the *Al(CH3CH(CH2)CH3)3 + *RuCl4 → *Al(CH3CH(CH2)CH3)3Cl + *RuCl3 step over the Al–Ru-terminated RuAl (110) facet was studied in rev-vdW-DF2 (remark: this method puts whole depositions too far uphill), where its Δ_rE for separately adsorbed species equals 1.21 eV. the surface reaction CH3OH_ads → CH2OH_ads + H_ads on Ir(211) with 1.8 × 10¹⁴ cm⁻² of preadsorbed CH2CHCH2 (1.09 nm² cell) was studied in RPBE//rev-vdW-DF2 (remark: not checked against measurements), where its Δ_rE for separately adsorbed species equals -0.59 eV. Within RPBE//rev-vdW-DF2, the decomposition of the BCl adsorbate to B and Cl adatoms on rhodium (100) (remark: the saddle has no imaginary mode on a rigid slab) is found to have an energy barrier for the surface reaction from the adsorbed initial state of 0.43 eV. Within r2SCAN + defect scattering theory, the N-vacancy pair (N_{i}–V_{Al}) in niobium trialuminide (Al3Nb) in I4/mmm (vacancy on the 4d Al site, D022 structure) (remark: not checked against measurements; only the initial slope, as a whole at.% may add far less) is found to have an isotropic average of the dilute-limit defect resistivity per at.% of 211 μΩ cm per at.%, a Δρ_0,a/c in the dilute limit of 231 μΩ cm per at.% and a dilute-limit defect resistivity per at.% for current along c of 172 μΩ cm per at.%. Within RPBE on rescaled r2SCAN geometries, O trapped at a vacancy of N in Ti2CN in I41/amd (O next to 6 Ti, including the vacancy's formation, O taken from H2O with release of H2, removed N referred to the pure element) (remark: not checked against measurements) is found to have an E_sol (no ZPE) of 0.40 eV and a ZPE-corrected solution energy (ZPE from r2SCAN) of 0.18 eV. RuO4 on a single free h-BN sheet (coverage 0.74 per nm², intact) was studied in ωB97M-V//r2SCAN+rVV10 (remark: not checked against measurements), where its adsorption energy (negative if bound) equals -0.34 eV. A C atom (in C2H4Ga; bonded to 2 H, C and Ga; one of 2 alike) of the adsorbed product of the step O-GaEt2* → O-Ga(CH2CH2)* + C2H6 (earlier: GaEt3 binds at O-H and loses Et as C2H6) on α-cristobalite SiO2(101) with 4.9 Q³ silanols/nm² (coverage 0.61 per nm²) was studied in HSE06 ΔSCF on r2SCAN+rVV10 geometries (remark: not checked against measurements; the product may have lower forms), where its carbon 1s core-level binding energy shift relative to C with 2 H, C and Ga neighbours in gaseous triethylgallium equals -0.55 eV. the gas-phase protolysis ZrH3Cl + H2 → ZrH4 + HCl was studied in r2SCAN-D4//ωB97X-D3(BJ) (remark: the same calculation in ωB97M-V missed its lab check on transition metals' reaction enthalpies), where its enthalpy change from reactants to products at 298 K equals 222.5 kJ/mol.